Calculated properties

Cu (copper) [Fm3̄m, no. 225], randomly distributed Ge_Cu substitutional defects, 5.8 defects per 100 lattice sites
functional: DFT-PBEsol
d_min(Ge–Ge): 2.75 Å
minimum Ge–Cu nearest-neighbor distance: 2.46 Å
d_min(Cu–Cu): 2.47 Å